Simulation summary

At the rev-vdW-DF2 level, MoO(acac)2(OH) adsorbed on Mo(321) (acac: acetylacetonate) shows a net charge of the adsorbed species by Bader analysis of -3.67 e, a work function change upon adsorption at one adsorbate per 1.67 nm² of -0.50 eV and a highest harmonic vibrational frequency of the adsorbate of 3462 cm⁻¹.
At the r2SCAN+rVV10 level, (2,4-dimethylpentadienyl)(ethylcyclopentadienyl)ruthenium adsorbed on TiN(111), with a full layer of NH in the places of the next N (molecular adsorption, coverage 1.08 nm⁻²) (remark: an idealized termination) shows a net charge of the adsorbed species by Bader partitioning of -0.01 e and a change in surface work function due to the adsorbate of -0.34 eV.
At the rev-vdW-DF2 level, H2 adsorbed on Ru(0001) precovered with 0.6 cymene per nm² (1.59 nm² cell, cymene: p-cymene) shows a net charge of the adsorbed species by Bader analysis of -0.08 e, a ΔΦ (after minus before adsorption) of -0.08 eV and a highest harmonic vibrational frequency of the adsorbate of 2165 cm⁻¹.
At the r2SCAN+rVV10 level, AlCl3 adsorbed on bare β-Mo2N(001) (coverage 0.69 per nm², intact) (remark: the surface is metastable, as it has a lower form) shows a net charge of the adsorbed species by Bader partitioning of -0.42 e and a change in surface work function due to the adsorbate of 0.39 eV.
According to r2SCAN+rVV10, CoCp(CO)2 adsorbed on Si(100)-(2×1), with one F on each dimer atom (molecular adsorption, coverage 0.85 nm⁻²) (remark: at best metastable, as a reacted form is lower in r2SCAN+rVV10) has a net charge of the adsorbed species by Bader partitioning of 0.02 e and a vacuum energy level shift on adsorption of -0.87 eV.
At the r2SCAN+rVV10 level, TiI4 adsorbed on α-cristobalite SiO2(101) with 2.4 × 10¹⁴ OSiMe3 and 2.4 × 10¹⁴ OH per cm² (molecular adsorption, coverage 0.61 nm⁻²) (remark: distant slab atoms move, so it may depend on the cell's size; one of several forms of this termination) shows a net charge of the adsorbed species by Bader partitioning of 0.06 e and a vacuum energy level shift on adsorption of 0.15 eV.
At the rev-vdW-DF2 level, atomic C adsorbed on Si-terminated MnP-type RhSi(011) (axes b < a < c) shows a net charge of the adsorbed species by Bader analysis of -1.67 e, a work function change upon adsorption at one adsorbate per 1.58 nm² of 0.09 eV and a highest harmonic vibrational frequency of the adsorbate of 770 cm⁻¹.
At the r2SCAN+rVV10 level, SiMe2Cl2 adsorbed on bare C54-TiSi2(001) (molecular adsorption, coverage 0.64 nm⁻²) (remark: the thin slab distorts; the surface is metastable, as it has a lower form; at best metastable, as a reacted form is lower in r2SCAN+rVV10) shows a net charge of the adsorbed species by Bader partitioning of -0.08 e and a change in surface work function due to the adsorbate of -0.85 eV.
According to rev-vdW-DF2, CH2CHC(ads) on Al3Ti(110) with Al termination has a net charge of the adsorbed species by Bader analysis of -2.24 e, a work function change upon adsorption at one adsorbate per 1.4 nm² of -0.12 eV and a highest harmonic vibrational frequency of the adsorbate of 3018 cm⁻¹.
At the r2SCAN+rVV10 level, B2H6 adsorbed on Si0.5Ge0.5(100) with OH on the Si and H on the Ge of each dimer, on alternate sides of the row (molecular adsorption, coverage 0.82 nm⁻²) (remark: one random arrangement of the alloy) shows a net charge of the adsorbed species by Bader partitioning of 0.00 e and a vacuum energy level shift on adsorption of 0.13 eV.
At the r2SCAN+rVV10 level, octafluorocyclobutane adsorbed on hydroxylated monoclinic HfO2(-111), with 2.3 terminal OH, 2.3 bridging OH and 2.3 H2O per nm² (molecular adsorption, coverage 0.76 nm⁻²) shows a net charge of the adsorbed species by Bader partitioning of -0.04 e and a vacuum energy level shift on adsorption of -0.15 eV.
At the r2SCAN+rVV10 level, thiophene adsorbed on bare α-Al2O3(0001) (molecular adsorption, coverage 0.73 nm⁻²) shows a net charge of the adsorbed species by Bader partitioning of 0.03 e and a vacuum energy level shift on adsorption of -0.44 eV.
At the r2SCAN+rVV10 level, TaF5(ads) on clean Rh(111) (molecular adsorption, coverage 1.01 nm⁻²) shows a net charge of the adsorbed species by Bader partitioning of -0.33 e and a change in surface work function due to the adsorbate of 0.81 eV.
At the r2SCAN+rVV10 level, Ga(NMe2)3 adsorbed on hydroxylated wurtzite ZnO(0001), with 5.6 bridging OH per nm² (molecular adsorption, coverage 0.92 nm⁻²) (remark: the slab has an unscreened polarization field; a bond of the surface opens) shows a net charge of the adsorbed species by Bader partitioning of 0.05 e and a vacuum energy level shift on adsorption of 0.61 eV.
At the r2SCAN+rVV10 level, SiMe3Cl adsorbed on W(110), with half a layer of O in threefold hollows (2×1) (molecular adsorption, coverage 0.88 nm⁻²) (remark: at best metastable, as a reacted form is lower in r2SCAN+rVV10) shows a net charge of the adsorbed species by Bader partitioning of 0.05 e and a change in surface work function due to the adsorbate of -1.08 eV.
According to rev-vdW-DF2, Ir(acac)(CO)* on the Ir(111) surface (acac: acetylacetonate) has a net charge of the adsorbed species by Bader analysis of 0.00 e, a work function change upon adsorption at one adsorbate per 1.61 nm² of -0.77 eV and a highest harmonic vibrational frequency of the adsorbate of 3117 cm⁻¹.
According to r2SCAN+rVV10, MoF6(ads) on clean Cu(111) (molecular adsorption, coverage 1.14 nm⁻²) has a net charge of the adsorbed species by Bader partitioning of -0.95 e, a change in surface work function due to the adsorbate of 0.99 eV and an unsigned net spin moment of the adsorbate by Hirshfeld population analysis of 1.07 μB.
At the rev-vdW-DF2 level, CH2CH on Al/Co-terminated CoAl(110) shows a net charge of the adsorbed species by Bader analysis of -0.82 e, a work function change upon adsorption at one adsorbate per 0.91 nm² of -0.29 eV and a highest harmonic vibrational frequency of the adsorbate of 3003 cm⁻¹.
According to rev-vdW-DF2, a single Cl atom bound to the Si-terminated tetragonal MoSi2(112) slab already carrying 9.7 N adatoms per nm² (slab cell with a surface area of 1.24 nm²) (remark: the surface itself rearranges; the layer has a lower arrangement that the search missed; may include a further rebuilding of the surface) has a net charge of the adsorbed species by Bader analysis of -0.75 e, a ΔΦ (after minus before adsorption) of 0.29 eV and a highest harmonic vibrational frequency of the adsorbate of 355 cm⁻¹.
According to rev-vdW-DF2, the SiIN(C(CH3)(NCH3))(CH3) fragment on Co–Si-terminated CoSi (100) (remark: an adsorbate has partly split; close to its periodic image, so may depend on the cell's size) has a net charge of the adsorbed species by Bader analysis of -0.02 e, a work function change upon adsorption at one adsorbate per 1.17 nm² of -1.05 eV and a highest harmonic vibrational frequency of the adsorbate of 3082 cm⁻¹.
At the rev-vdW-DF2 level, Ta((CH3)3CNH2)(NH2) adsorbed on N-terminated ε-TaN(10-11) shows a net charge of the adsorbed species by Bader analysis of 0.85 e, a work function change upon adsorption at one adsorbate per 1.12 nm² of -1.63 eV and a highest harmonic vibrational frequency of the adsorbate of 3420 cm⁻¹.
At the rev-vdW-DF2 level, CO(ads) on θ-CuAl2(001) (Al-term., 10.9 O/nm² preadsorbed) (slab cell with a surface area of 1.46 nm²) (remark: the surface itself rearranges; the layer rearranges into a higher form than its reference, and a lower one may exist; an adsorbed state may be short-lived; the layer has a lower arrangement that the search missed; may include a further rebuilding of the surface) shows a net charge of the adsorbed species by Bader analysis of -2.26 e, a ΔΦ (after minus before adsorption) of -0.09 eV and a highest harmonic vibrational frequency of the adsorbate of 994 cm⁻¹.